Computed values

COOH adsorbed on the (110) face of molybdenum with an existing adlayer of 2.3 acac/nm², 1.75 nm² cell, acac: acetylacetonate by rev-vdW-DF2 (remark: the layer has a lower arrangement that the search missed) -> shortest bond from adsorbate O to surface Mo 2.19 Å, shortest bond from adsorbate C to surface Mo 2.10 Å, longest O-C bond length within the adsorbate 1.35 Å, O-H bond length within the adsorbate 0.98 Å